DFT results

Compound & Space group & Case & Method & Remark & Result \\
\hline
an isolated pair of neutral S and Bi atoms & - & lowest electronic state found, spin-unrestricted & scalar-relativistic r2SCAN & - & ⟨S²⟩ value at R = 1.3 Å 0.76; ⟨S²⟩ value at R = 1.4 Å 0.76; ⟨S²⟩ value at R = 1.5 Å 0.76; ⟨S²⟩ value at R = 1.6 Å 0.76; ⟨S²⟩ value at R = 1.8 Å 0.76; ⟨S²⟩ value at R = 2 Å 0.76 \\
Cu & Fm-3m & P on Cu's site & DFT-PBEsol & this method missed its lab check & principal value of the isotropic elastic dipole tensor, P (positive = expansive) 1.0 eV \\
reaction H2* + F* → HF* + H* on Mo(110) precovered with 8.0 O per nm² & - & 1.12 nm² cell & rev-vdW-DF2 & this method missed its lab check on clean surfaces' barriers & E$_{TS}$ − E$_{IS}$, with the reactants adsorbed separately as the initial state 0.88 eV; reverse activation barrier from the separately adsorbed products 0.51 eV \\
m-HfO$_{2}$($\bar{1}$11) fluorinated to 18.3 F atoms/nm² & - & recoil ejection of O from the surface, kick 25° from the outward normal at a random open azimuth to the O atom, which has 3 O-Hf bonds to the surface and lies 1.84 Å below the highest atom, 1.31 nm² cell at 0 K & DFT (r2SCAN) & - & mean length of its O-Hf bonds to the surface (before the kick) 2.04 Å; pre-kick Bader charge of the kicked O -1.24 e; average Bader charge on the bonded Hf neighbours prior to recoil 2.72 e \\
amorphous WO3 with 4.1 OH per nm² (a model of tungsten's native oxide) & - & reaction O-[C3H9Si]* + Hf(NMe2)4 → O-Hf(NMe2)3* + [C3H9Si]NMe2 (Hf(NMe2)4 = tetrakis(dimethylamido)hafnium) at a full inhibitor layer of (dimethylamino)trimethylsilane (bound by SiMe3(NMe2) + H* → SiC3H9* + C2H7N; 2.7 per nm²), 1.46 nm² cell, gas at 10 Pa & transition-state theory on r2SCAN+rVV10 & not checked against measurements; a lower path may exist; a surface atom is drawn up, over an unknown barrier; an unconfirmed saddle; one patch of a glass that a learned potential made; with estimated vibrations & Arrhenius activation energy referenced to the adsorbed state at 250 °C 2.53 eV; log10 of the forward prefactor in s⁻¹ at 250 °C, with the adsorbed state as the initial state 9.6; common logarithm of the forward reaction rate coefficient (per second, from the adsorbed state) at 250 °C -14.8; log10 of the back-reaction rate constant in s⁻¹ at 250 °C 2.3; log10 of the reaction probability at 250 °C -28.5 \\
Si(100)-(2×1):H with one H on each dimer atom & - & etch step (*Si)SiF3 + HF(g) + NH3(g) → *SiH + NH3(g) + SiF4(g) (HF breaking the last Si-Si back bond, with NH3 as the proton's relay; once the site has reacted with 2 HF), 1.18 nm² cell & RPBE//r2SCAN+rVV10 & r2SCAN+rVV10 missed its lab check on barriers; a higher saddle may lie on the way & activation barrier from an intermediate 0.50 eV; energy of the transition state relative to the isolated reactants 0.44 eV; energy barrier of the back reaction from the adsorbed products 1.88 eV; effective barrier including desorption, defined as the largest rise from any state to a later state 0.90 eV \\
the reaction Ta(NH2)I4* → Ta(NH)I4* + H* on N-terminated ε-TaN(10-11) & - & - & rev-vdW-DF2 & the barrier may be far too high, as the path may not begin at the reactant's lowest pose & N-H bond length in the transition state (breaking bond) 1.32 Å; transition-state imaginary-mode wavenumber with immobile slab atoms, sign dropped 1498 1/cm; Q$_{ads}$^TS (Bader, net) -0.71 e; zero-point energy contribution to the forward activation barrier -0.16 eV \\
Si2ON2 & Cmc21 & Sn on Si's site, in the growth that favours it most, with chemical potentials relative to the elements of 0 eV for Sn and -1.69 eV for Si & r2SCAN with HSE06 band edges & not converged with the cell's size; not checked against measurements & formation energy in the 0 charge state with the Fermi level at the valence band maximum 2.96 eV; formation energy in the -1 charge state with the Fermi level at the valence band maximum 7.99 eV; formation energy in the -2 charge state with the Fermi level at the valence band maximum 12.45 eV; formation energy ΔE$_{f}$ with the Fermi level at the center of the bandgap 2.96 eV \\
Al(C$_{2}$H$_{5}$)$_{2}$Cl adsorbate on Al-terminated γ-TiAl (110) & - & - & rev-vdW-DF2 & this method missed its lab check; some starts fell apart, so it may be short-lived & energy of adsorption (negative = exothermic) -1.50 eV; ΔE$_{form}$ (ref. Al(s), CH$_{4}$(g), HCl(g), H$_{2}$(g)) 0.23 eV \\
NMe3 adsorbed on amorphous SiO2 with 4.1 OH per nm² & - & coverage 0.69 per nm², intact & r2SCAN+rVV10 & one small patch, and a learned potential made the glass; the surface is metastable, as it has a lower form; at best metastable, as a reacted form is lower in r2SCAN+rVV10 & net charge of the adsorbed species by Bader partitioning 0.14 e; vacuum-level change caused by the adsorbate -0.53 eV \\
β-Ga2O3 (C2/m) with Ti on 4.17% of the Ga sites (1.6×10²¹ cm⁻³) & - & periodic array of neutral dopants, site beside 6 O, at the undoped r2SCAN lattice, site symmetry m, no spin-orbit coupling & DFT (r2SCAN) & not checked against measurements; one dopant per cell can't show mixed charge states; dopant states pin the Fermi level, so the carrier count is an estimate & number of conduction electrons per impurity atom 0.06 \\
NH$_{2}$/In$_{0.5}$Ga$_{0.5}$As(110), clean surface & - & coverage 0.69 per nm², intact & ωB97M-V//r2SCAN+rVV10 & the same calculation in r2SCAN+rVV10 missed its lab check; the alloy is an ordered stand-in & adsorption energy, defined as E(adsorbate/surface) − E(surface) − E(free adsorbate) -1.86 eV \\
NCl$_{2}$⁺ → NCl⁺ + Cl (gas phase) & - & - & ωB97M-V//ωB97X-D3(BJ) & not checked against measurements & fragmentation energy at 0 K 2.77 eV \\
isolated system of one neutral nitrogen atom and one neutral rubidium atom & - & lowest electronic state found, head-on collision, by centre-of-mass energy & scalar-relativistic CCSD(T) & not checked against measurements & distance of closest approach at 1000 eV 0.4081 Å; distance of closest approach at 3000 eV 0.2602 Å \\
Zr$_{2}$SbP & P6$_{3}$/mmc & r2SCAN structure & LAK + Boltzmann transport with a constant mean free path & not checked against measurements & orbital MR (B ⊥ I, Bλ = 100 T nm, three-axis average) 4.4 %; orbital MR (B ⊥ I, Bλ = 1000 T nm, three-axis average) 110 %; longitudinal Lorentz-force magnetoresistance Δρ/ρ$_{0}$ (three-axis mean, B × mean free path = 100 T nm) 2.6 %; longitudinal Lorentz-force magnetoresistance Δρ/ρ$_{0}$ (three-axis mean, B × mean free path = 1000 T nm) 33 % \\
a-Ga-Zn-O (Ga:Zn = 5:1) containing an O_i defect & - & at a site where it rests at charge 0 as a peroxide ion, with O bonded to Ga at 1.94 Å, Ga at 2.27 Å, and O bonded to Ga at 1.92 Å, Zn at 2.25 Å, Ga at 2.32 Å & hybrid DFT (HSE06) & a learned potential made the glass; not checked against measurements, and a related check on crystals missed; the RPA puts such levels lower in energy; one site in one model & E$_{c}$ − ε(0/2−) 1.86 eV \\
water-solvated [Si(C$_{2}$O$_{4}$)$_{2}$(H$_{2}$O)$_{2}$] complex & - & octahedral, singlet, ligand bound by 4 carboxyl O; ligand, in any protonation state: oxalate & B3LYP-D4/C-PCM with no outer waters & - & maximum harmonic vibrational wavenumber 3754 1/cm \\
amorphous InGaZnO4 of low density (4.75 g/cm³) & - & Ga atom (neighbours O at 1.81, 1.85, 1.89 and 1.91 Å; nearest metal In at 2.83 Å; 3.72 Å from the defect) at an O vacancy (charge +1; the missing O was bonded to 2 In and 1 Ga; nearest metals In at 1.8 Å, Ga at 2.0 Å, Zn at 3.0 Å, In at 3.1 Å and Ga at 3.4 Å) & HSE06 on r2SCAN geometries & not checked against measurements; a learned potential made the glass; this method's Ga and In couplings were 30 to 70% too small in two measured radicals; the isotropic part lacks core polarization; this form is never the stable one in HSE06 & ⁶⁹Ga isotropic HFC constant -22.6 MHz; principal hyperfine parameter A$_{ii}$(⁶⁹Ga), smallest by absolute value -22.3 MHz; principal ⁶⁹Ga hyperfine coupling constant of intermediate magnitude -22.5 MHz; largest-magnitude principal component of the gallium-69 hyperfine interaction -22.9 MHz \\
Ru & P63/mmc & As on Ru's site & r2SCAN + defect scattering theory & - & isotropic average of the dilute-limit defect resistivity per at.% 8.37 μΩ cm per at.%; dρ_0,a/dc (c → 0) 8.83 μΩ cm per at.%; out-of-plane (c-axis) residual resistivity per at.%, dilute limit 7.44 μΩ cm per at.% \\
Ge-doped ZnO (P63mc, 1.39% of Zn sites substituted, 5.9×10²⁰ cm⁻³) & - & periodic array of neutral dopants, at the undoped r2SCAN lattice, no spin-orbit coupling & LAK on r2SCAN geometries & not checked against measurements & Fermi level position with respect to the conduction band edge (E$_{F}$ − E$_{c}$) 1.195 eV \\
sphalerite ZnSe & - & interstitial silicon atom (Si$_{\mathrm{i}}$) & DD-RSH-CAM & a lower state may be missing; a charge may not be stable; this method missed its lab check on levels & 300 K emission peak width (FWHM) for capture of a VBM hole by the +1 charge state 0.52 eV \\
gas-phase dissociative ionization e⁻ + AsCl2(NHMe) → AsCl2⁺ + NHMe + 2 e⁻ & - & - & B2GP-PLYP-D3(BJ)//ωB97X-D3(BJ) & not checked against measurements & 0 K thermochemical limit for the reaction 11.39 eV \\
the reaction CHCC* → CCC* + H* on Ni/Si-terminated NiSi(111) & - & - & r2SCAN+rVV10//rev-vdW-DF2 & not checked against measurements & Δ$_{r}$E for separately adsorbed species 0.62 eV \\
dissociation of adsorbed NH into adsorbed H and N on Co(0001) & - & - & rev-vdW-DF2 & this method missed its lab check & activation barrier relative to the adsorbed reactant 1.19 eV \\
p(2×2) asymmetric-dimer structure of clean Si$_{0.5}$Ge$_{0.5}$(100) & - & reaction GeCl4 → GeCl3* + Cl*, 1.22 nm² cell, gas at 10 Pa & transition-state theory on rev-vdW-DF2//r2SCAN+rVV10 & this method missed its lab check on sticking probabilities; a lower path may exist; one random arrangement of the alloy & Arrhenius activation energy referenced to the adsorbed state at 250 °C 0.17 eV; common logarithm of the forward reaction rate coefficient (per second, from the adsorbed state) at 250 °C 10.6; log10 of the back-reaction rate constant in s⁻¹ at 250 °C -12.7; log10 of the reaction probability at 250 °C -1.9 \\
KNbO$_{3}$ with the perovskite structure & - & (001) film at 0% biaxial strain, space group R3m, pseudocubic axes a ≤ b & DFT (LDA) & not checked against measurements & site-averaged Nb polar displacement δ$_{a}$ 0.079 Å; mean Nb polar displacement along the b axis 0.079 Å; mean polar off-centring of niobium along the c axis 0.079 Å \\
WSi$_{2}$ & - & step edge parallel to [1$\bar{1}$0] between (110) terraces, C11b structure, unreconstructed, one layer high, from the vicinal (3 3 -2) surface with terraces 11.7 Å wide, second lowest-energy edge termination in PBEsol at midway chemical potentials, whose least coordinated atom is Si with 5 neighbours, stoichiometric & RPBE on rescaled PBEsol geometries & the same calculation in r2SCAN+rVV10 missed its lab check; the unreconstructed terrace may be unstable against steps & step energy per repeat unit along the edge 385 meV; step energy per unit length 84.1 meV/Å \\
O atom loss from the rearranged gas-phase SnO(OH)⁺ ion to give Sn(OH)⁺ & - & - & ωB97M-V//ωB97X-D3(BJ) & not checked against measurements & fragmentation energy at 0 K 1.48 eV \\
hydrogenated amorphous silicon carbide (SiC:H) with 42% H (modelled as Si40C44H60) & - & reaction Si-Si + H2 → Si-H + H-Si of one molecule with one Si-Si bond, at one 2.4 Å bond picked as typical, with the attacked Si bonded to 3 C and 1 Si, and the leaving Si to 1 H, 1 C and 2 Si at angles of 106°, 107° and 115° to the bond & PBE0-D3(BJ) on r2SCAN+rVV10 geometries & not checked against measurements; the glass is a bond-switching model & initial-state energy (molecule next to the bond) referenced to the free gas and the bare glass -0.14 eV \\
decomposition of surface-bound CH$_{3}$OH to CH$_{3}$* and OH* on Ru/Si-terminated CsCl-type RuSi (110) & - & - & harmonic transition-state theory on optB88-vdW//rev-vdW-DF2 & the same calculation in rev-vdW-DF2 missed its lab check on barriers & log₁₀ of the forward rate constant k$_{f}$ (s⁻¹) at 200 °C 1.8; log₁₀ of the forward rate constant k$_{f}$ (s⁻¹) at 300 °C 4.1; log₁₀ of the forward rate constant k$_{f}$ (s⁻¹) at 400 °C 5.7; log10 of the backward rate constant in site⁻¹ s⁻¹ at 300 °C and unit coverages -1.8; log10 of the reaction probability per gas-surface collision at 300 °C -7.2 \\
wurtzite CdSe & P63mc & interstitial Cl & r2SCAN+rVV10 with HSE06 band edges & a lower state may be missing; a further charge may be stable; the guest may have taken a host atom's site & most positive stable charge 1 e \\
AlMe3 adsorbed on hydroxylated anatase TiO2(001), with 4.7 terminal OH per nm² & - & coverage 0.78 per nm², reacted: split into AlCH3 (on O) and C2H6 (unbound), 2 Al-C bonds opened and 1 C-C bond formed & RPBE-D3//r2SCAN+rVV10 & not checked against measurements; electrons probably enter the slab's conduction band, so it's sensitive to the cell and method; the real surface's reconstruction is left out; counts from the monomer, though the vapour can be largely dimers; other products may be lower & adsorption energy with surface reaction, referenced to the gas-phase molecule (exothermic negative) -2.14 eV \\